{"compound": "Cs5TcO4Cl2", "space_group": "Amm2, orthorhombic", "method": "r2SCAN+rVV10", "splitting between the top valence band and the next same-spin band [eV]": 0.04}
{"compound": "Rb2NaCrI6", "space_group": "C2/m, monoclinic", "method": "r2SCAN+U+rVV10", "splitting between the top valence band and the next same-spin band [eV]": 0.00}
{"compound": "La3NpP2N8", "space_group": "P-3m1, trigonal", "method": "r2SCAN", "splitting between the top valence band and the next same-spin band [eV]": 0.84}
{"compound": "KCrAs2O7", "space_group": "P-1", "method": "r2SCAN+U", "splitting between the top valence band and the next same-spin band [eV]": 0.03}
{"compound": "Na2AlCrO4", "space_group": "P2/m, monoclinic", "method": "r2SCAN+U", "splitting between the top valence band and the next same-spin band [eV]": 0.05}
{"compound": "MnGa2AlS6", "space_group": "C2/c, monoclinic", "method": "r2SCAN", "splitting between the top valence band and the next same-spin band [eV]": 0.07}
{"compound": "Cu3Co9O16", "space_group": "C222", "method": "r2SCAN+U", "splitting between the top valence band and the next same-spin band [eV]": 0.00}
{"compound": "Ni3Fe4(PO4)6", "space_group": "P-1, triclinic", "method": "r2SCAN+U", "splitting between the top valence band and the next same-spin band [eV]": 0.00}
{"compound": "C20H28CoN4O12", "space_group": "P-1", "method": "r2SCAN+rVV10", "splitting between the top valence band and the next same-spin band [eV]": 0.04, "splitting between the highest spin-up and highest spin-down valence states [eV]": 0.30}
{"compound": "Fr2(HF2)F2", "space_group": "P4/mmm, tetragonal", "method": "r2SCAN", "splitting between the top valence band and the next same-spin band [eV]": 0.00}
{"compound": "lead manganese tungstate", "space_group": "Fm-3m, cubic", "method": "r2SCAN+U", "splitting between the top valence band and the next same-spin band [eV]": 0.01}
{"compound": "Li2EuSiO4", "space_group": "P3121, trigonal", "method": "r2SCAN", "splitting between the top valence band and the next same-spin band [eV]": 0.00}
{"compound": "orthorhombic perovskite NaCoF3", "method": "r2SCAN+U", "splitting between the top valence band and the next same-spin band [eV]": 0.00}
{"compound": "PaWO4", "space_group": "I-4m2, tetragonal", "method": "r2SCAN+U", "splitting between the top valence band and the next same-spin band [eV]": 0.27}
{"compound": "LiBiMnBr6", "space_group": "P-31c", "method": "r2SCAN+U+rVV10", "splitting between the top valence band and the next same-spin band [eV]": 0.00}
{"compound": "Li2NiCo(PO4)2", "space_group": "P21/m, monoclinic", "method": "r2SCAN+U", "splitting between the top valence band and the next same-spin band [eV]": 0.40}
{"compound": "Mg14ZnNiO16", "space_group": "P4/mmm", "method": "r2SCAN+U", "splitting between the top valence band and the next same-spin band [eV]": 0.09}
{"compound": "NiVO3", "space_group": "P-1, triclinic", "method": "r2SCAN+U", "splitting between the top valence band and the next same-spin band [eV]": 0.20}
{"compound": "MnAu2(CN)8·8H2O", "space_group": "P-1, triclinic", "method": "r2SCAN+rVV10", "splitting between the top valence band and the next same-spin band [eV]": 0.12, "splitting between the highest spin-up and highest spin-down valence states [eV]": 2.68}
{"compound": "Ba2CmSbO6", "space_group": "R-3, rhombohedral", "method": "r2SCAN", "splitting between the top valence band and the next same-spin band [eV]": 0.16}
{"compound": "K3VBr6", "space_group": "R-3c, rhombohedral", "method": "r2SCAN+U+rVV10", "splitting between the top valence band and the next same-spin band [eV]": 0.00}
{"compound": "Pr2CoPtO6", "space_group": "P21/c, monoclinic", "method": "r2SCAN+U", "splitting between the top valence band and the next same-spin band [eV]": 0.00}
{"compound": "FeAs2O4", "space_group": "P42/mbc", "method": "r2SCAN+U", "splitting between the top valence band and the next same-spin band [eV]": 0.00}
{"compound": "CsGdMnO3", "space_group": "Cmcm, orthorhombic", "method": "r2SCAN+U", "splitting between the top valence band and the next same-spin band [eV]": 0.00}